DFT results

(0001)-oriented wurtzite Ga$_{0.67}$Sc$_{0.33}$N between short-circuited carbon-terminated TaC(111) electrodes, monodomain film with 8 cation planes and abrupt contacts, minority cation ordered in zigzag chains, mismatch taken up by straining the rocksalt TaC, contact at the head end of P by r2SCAN+rVV10 (remark: not checked against measurements) => interfacial Ga–C contact density (Ga in the film, C in the electrode) 7.0 per nm², minimum Ga(film)–C(electrode) interatomic distance d$_{min}$ 2.04 Å, mean interfacial bond length between film Ga and electrode C 2.04 Å, interfacial Sc–C contact density (Sc in the film, C in the electrode) 3.5 per nm², minimum Sc(film)–C(electrode) interatomic distance d$_{min}$ 2.22 Å, mean interfacial bond length between film Sc and electrode C 2.22 Å